GaInN₂ (102) surface (I4̄2d) | r2SCAN | surface energy 1.72 J/m2